When CH<sub>3</sub>CH<sub>2</sub>OH* dissociation to CH<sub>3</sub>CHOH* + H* on O/Mo(110) with 10.7 O atoms/nm² (in-plane cell area 1.12 nm²) is calculated with harmonic transition-state theory on r2SCAN+rVV10//rev-vdW-DF2 (remark: the same calculation in rev-vdW-DF2 missed its lab check on clean surfaces' barriers; the layer rearranges into a lower form than its reference; the layer has a lower arrangement that the search missed), the log10 k<sub>b</sub> (s⁻¹ per site, unit coverages) at 300 °C is 2.6.

When *CHC(O)CC(O)O + *O → *CC(O)CC(O)O + *OH on Ir(100) is calculated with harmonic transition-state theory on optB88-vdW//rev-vdW-DF2 (remark: the same calculation in rev-vdW-DF2 missed its lab check on barriers), the log10 k<sub>b</sub> (s⁻¹ per site, unit coverages) at 300 °C is 9.4.